Computed values

r2SCAN predicts that La₃Co₇C₂ (R3̄m) has an elastic constant (C11) of 225 GPa, an elastic constant (C12) of 83.2 GPa, an elastic constant (C13) of 63.5 GPa, an elastic constant (C33) of 230 GPa, an elastic constant (C44) of 39.3 GPa and an elastic constant (C14) of 2.3 GPa.